formula, space group, case, method, remark, result
GaInCu₂Ni₄, I4/mmm, -, r²SCAN, -, ΔE_f -0.1 eV atom⁻¹
aluminum monosulfide (AlS), Cmcm, on the lattice of GaS, r2SCAN+D3(BJ), doubtful, electron effective mass m* 0.51 mₑ